Simulation summary

We ran PBEsol on AlInO3 [P63/mmc] (on the lattice of ScInO3) and found that its lowest optical phonon at the zone centre (negative if imaginary) is 78.23 cm⁻¹, its mean electronic relative permittivity is 4.552 and its long-wavelength refractive index (mean over directions) is 2.134.
When Ba₃GeTe₄ [Pm3̄m, cubic] is calculated with MACE-MPA-0 (machine-learned potential), the lowest optical phonon at the zone centre (negative if imaginary) is -145.0 cm⁻¹.
We ran PBE on W3MoO12 [P4] (-3% biaxial strain in the (001) plane, other dimensions held) and found that its lowest optical phonon at the zone centre (negative if imaginary) is -134.4 cm⁻¹.
We ran PET-MAD-S 1.6 (machine-learned potential) on Y₂PICl₂ [Pmmm, orthorhombic] and found that its lowest optical phonon at the zone centre (negative if imaginary) is -89.02 cm⁻¹.
We ran PET-OMat-S (machine-learned potential) on HgInGaS₄ [Aem2, orthorhombic] and found that its lowest optical phonon at the zone centre (negative if imaginary) is 21.22 cm⁻¹.
We ran PBE on ordered AlP₀.₅As₀.₅ [P3m1, trigonal] ((0001) plane strained biaxially by +1.2%) and found that its lowest optical phonon at the zone centre (negative if imaginary) is 88.58 cm⁻¹ and its mean electronic relative permittivity is 8.866.
We ran PBE on a sheet of PtSe₂ (+1.5% in-plane biaxial strain) and found that its lowest optical phonon at the zone centre (negative if imaginary) is 166.1 cm⁻¹.
We ran PBEsol on GeRuSi [F-43m] and found that its lowest optical phonon at the zone centre (negative if imaginary) is 182.2 cm⁻¹.
When hcp Os (+2% [112̄0] uniaxial strain) is calculated with PBEsol, the lowest optical phonon at the zone centre (negative if imaginary) is 165.3 cm⁻¹.
When Cd₃F₂Br₂Cl₂ [Fmmm, orthorhombic] (-1% [010] uniaxial strain) is calculated with PBEsol, the lowest optical phonon at the zone centre (negative if imaginary) is -37.45 cm⁻¹ and the mean electronic relative permittivity is 3.158.
We ran PBE on RuNiSi [F4̄3m, cubic] and found that its lowest optical phonon at the zone centre (negative if imaginary) is 208.8 cm⁻¹.
We ran r²SCAN on Ta2NbN3 [R32] (-0.8% biaxial strain in the (10-10) plane) and found that its lowest optical phonon at the zone centre (negative if imaginary) is 220.8 cm⁻¹.